Computed values

Task: estimate the r2SCAN+U result for orthorhombic CoFe4GeO8 (space group Imm2).
Answer: net magnetic moment 1.07 μB/atom

Task: estimate the r²SCAN result for orthorhombic KNa3HgTe3 (space group Pmm2).
Answer: density 4.20 g/cm³ and cohesive energy 2.30 eV/atom

Task: estimate the r2SCAN+D4 result for (P3N3Br2Cl4)(Br2) (space group Cm).
Answer: energy above competing phases 53 meV/atom

Task: estimate the PBE result for orthorhombic ScGa (space group Cmcm).
Answer: density 4.72 g/cm³, energy above competing phases -16 meV/atom, cohesive energy 3.98 eV/atom and states at Fermi level 0.89 per eV per atom

Experiment gives NaSbS2 (β, NaCl type, high-temperature modification, Fm-3m) a density of 3.54 g/cm³ (directly measured, not X-ray density).
Q: What does r²SCAN give for monoclinic sodium metathioantimonite (space group C2/m)?
A: The density is 3.67 g/cm³, the energy above competing phases is 27 meV/atom and the cohesive energy is 3.16 eV/atom.

Task: estimate the HSE06 result for orthorhombic Rb2MnSe2 (space group Ibam).
Answer: calculated band gap 3.13 eV

Task: estimate the r²SCAN result for Mn2FeNi4Al (space group P4/mmm).
Answer: net magnetic moment 1.69 μB/atom

Q: What does r2SCAN+rVV10 give for alpha-zirconium nitride iodide?
A: The formation energy is -1.67 eV/atom.

Q: What does r2SCAN+U give for monoclinic Co2As2O5 (space group C2)?
A: The largest atomic moment is 2.48 μB, the magnetisation is 0.00 T and the lead of parallel spins over the best other order is -32 meV per magnetic atom.

Q: What does r²SCAN give for trigonal NiMnTe2 (space group P-3m1)?
A: The volume is 21.7 Å³/atom.

Task: estimate the r²SCAN result for perovskite BaZrS3 (space group Pnma).
Answer: formation energy -2.14 eV/atom

Q: What does r²SCAN give for cubic Rh6Cd2B (space group Fm-3m)?
A: The volume is 14.2 Å³/atom.